Formula	Symmetry	Case	Functional	Remark	Result
BiVC2	P3m1	free-standing 2D crystal, number of layers: 1	vdW-DF-C09	doubtful	workfunction 4.31 eV
HfMo2Si6	C222	-	PET-OMAD-S (machine-learned potential)	without LO-TO splitting	ω_max(Γ) 407 cm-1